Computed values

Formula, Space group, System, Method, Remark, Result
N dangling bond (back-bonded to two Si atoms) with added H near the Si2N2O/Si(001) interface, -, 3.2 Å into the a-Si2N2O from interface 2, HISS, one site in one model; shallow levels aren't counted; a lower structure may be missing, single stable charge state over the full range of E_F in the Si gap 0.00 e
"freestanding ZrO2 membrane with (010) faces and 6 cation layers, derived from the polar oIII polymorph (Pca2_1)", -, "clean slab at -3% equibiaxial strain, polar axis along [001]", HSE06 on r2SCAN+rVV10 geometries, not checked against measurements; the k-mesh can miss a band edge, bulk-based electron affinity of the surface with the higher vacuum level 3.08 eV; E_ea relative to the bulk conduction-band edge (face with the lower vacuum energy) 3.03 eV
calcium fluoride CaF2, Fm-3m, tungsten in an interstitial position, r2SCAN, the spin is unsure; a lower state may be missing, μ_W in the PAW sphere at defect charge state q = +3 0.86 μB; μ_W in the PAW sphere at defect charge state q = +1 0.81 μB
wurtzite ZnO, -, "ruthenium substitutional on zinc, charge +2, atom: Zn with 3 O at 1.90 to 1.91 Å, 5.3 Å from the defect", PBEsol ΔSCF on r2SCAN geometries, "such values missed their lab check, which had only other elements", binding-energy shift of the Zn 2p photoemission peak from its position in the defect-free material 1.32 eV
N dopant at the O site of amorphous In-Zn-O with cation ratio In:Zn = 1:1, -, "charge -1, as a nitride ion, with N bonded to Zn at 1.92 Å, Zn at 1.95 Å, Zn at 2.00 Å, In at 2.09 Å", r2SCAN, a learned potential made the glass, highest harmonic LVM wavenumber of the defect in a rigid host 614 cm^-1; QTAIM charge of that N atom -1.47 e
antipolar orthorhombic Pbca Hf0.5Zr0.5O2, -, "epitaxial constraint: polar phase (001), biaxial strain -3%, orientation of lowest energy for this phase, 1 SQS, Hf16Zr16O64", LDA, not checked against measurements, "energy difference from the polar Pca2_1 film, E − E_film(Pca2_1) -94.0 meV per formula unit"
Pd adatom on free-standing single-layer 1H-MoS2 with a 21.8° tilt boundary of 5- and 7-fold rings containing Mo-Mo bonds, -, "relaxed adsorbed position, 120 atoms per periodic cell of the sheet", HSE06+rVV10 on r2SCAN+rVV10 geometries, "the cell has a second, opposite boundary", highest occupied molecular orbital (HOMO) energy with respect to the vacuum on the atom's side of the sheet -5.74 eV; lowest unoccupied level relative to vacuum on the atom side -5.12 eV
"SiMe3(OH) adsorbed on bare Si(100), with buckled dimers (p(2×2))", -, "coverage 0.85 per nm², intact", r2SCAN+rVV10, "at best metastable, as a reacted form is lower in r2SCAN+rVV10", "net Bader charge of the adsorbate -0.08 e; adsorption-induced change in vacuum level, ΔE_vac -1.17 eV"
NiAl intermetallic, Pm-3m, sulfur substitutional on aluminum, PBEsol + defect scattering theory, not checked against measurements; another form has nearly the same energy, residual resistivity per atomic percent in the dilute limit 7.40 μΩ cm per at.%
clean TiN(100) surface, -, "bis(ethylcyclopentadienyl)ruthenium adsorbed on a full inhibitor layer of butanal (bound by butanal → C4H7O* + ½ H2; 5.6 per nm²), less one molecule per cell,, supercell area of 1.78 nm²", rev-vdW-DF2//r2SCAN+rVV10, not checked against measurements, molecular adsorption energy (negative if bound) -0.51 eV
"amorphous-phase HfO2, θ(F) = 6.7 nm⁻²", -, "etch step *HfF5 + *O + HF(g) + H2O(g) → *HfF5-F + *O-H + H2O(g) (HF splitting its H-F bond over HfF5 and O, with H2O as the proton's relay), at a site where one Hf atom starts bonded to F at 1.89, F at 2.06, F at 2.09, F at 2.15, F at 2.16, O at 1.96 Å, 1.19 nm² cell", r2SCAN+rVV10, "not checked against measurements; a barrierless path may exist; a higher saddle may lie on the way; a lower path may exist; one patch of a glass that a learned potential made; one site of one small amorphous model; the saddle may be that of another motion; the surface is metastable, as it has a lower form", "intrinsic activation energy (relative to the adsorbed reactant) 0.86 eV; energy of the TS referenced to the separated reactants -1.19 eV; activation energy of the reverse reaction, measured from the adsorbed products 0.40 eV"
NbAs, I41md, "free-standing 1.77 nm thick (001) film, 12 atomic layers, unlike faces with the top one Nb-terminated, with 8.3 O atoms/nm² adsorbed in an ordered layer on the top face, 300 K, current along the more conductive in-plane <100> axis", r2SCAN, not checked against measurements, ballistic electrical conductance per unit width with a rigid -0.2 eV shift of the Fermi level 6.56 G₀/nm; ballistic electrical conductance per unit width with a rigid -0.1 eV shift of the Fermi level 6.12 G₀/nm; ballistic electrical conductance per unit width with a rigid +0.1 eV shift of the Fermi level 4.81 G₀/nm; ballistic electrical conductance per unit width with a rigid +0.2 eV shift of the Fermi level 4.90 G₀/nm
pristine Cu(111), -, "F atom (bonded to 3 Cu of the surface) of reacted ClF (split into F (on Cu) and Cl (on Cu)), adsorbate coverage of 1.14 per nm²", r2SCAN+rVV10, other products may be lower, shortest F–Cu bond length to the surface 2.04 Å; longest F–Cu bond length to the surface 2.09 Å; height above the topmost non-hydrogen atom of the adsorbate-free surface 1.4 Å
the reaction CH2CHCHCH* → CHCHCHCH* + H* on Si-terminated hexagonal MoSi2(10-11), -, -, harmonic transition-state theory on rev-vdW-DF2, "this method missed its lab check on barriers; the barrier may be far too high, as the path may not begin at the reactant's lowest pose", decadic logarithm of the forward rate coefficient in s⁻¹ at 200 °C 5.4; decadic logarithm of the forward rate coefficient in s⁻¹ at 300 °C 6.7; decadic logarithm of the forward rate coefficient in s⁻¹ at 400 °C 7.6; base-10 logarithm of the per-site reverse rate constant in s⁻¹ at 300 °C and unit coverages 5.0
"F-covered RuAl(110) at a coverage of 8.0 F atoms/nm², starting from the clean surface", -, cell area 1.00 nm², RPBE//r2SCAN+rVV10, "a rebuilt layer, which a real surface needn't reach; r2SCAN+rVV10 missed its lab check on level shifts; r2SCAN+rVV10's magnetism here may be an artefact", Φ 4.26 eV; Δφ vs. the unmodified surface -0.33 eV
clean Si-Co-Si trilayer-terminated CoSi2(111), -, "Cl atom (bonded to Mo) of intact adsorbed MoO2Cl2, adsorbate coverage of 0.91 per nm²", r2SCAN ΔSCF on r2SCAN+rVV10 geometries, "not checked against measurements; partly dissociated, with a bond stretched by over 18%", "Cl 2p3/2 XPS chemical shift referenced to Cl bonded to Mo in the free MoO2Cl2 molecule after addition of the adsorbate-free surface's work function -4.07 eV; initial-state term of ΔE_B(Cl 2p3/2) relative to Cl attached to Mo in MoO2Cl2 gas, after adding the work function Φ of the adsorbate-free surface -1.67 eV; core-hole screening part of the Cl 2p3/2 CLS relative to Cl bonded to Mo in an isolated MoO2Cl2 molecule, with the pre-adsorption surface work function added to the binding energy -2.40 eV"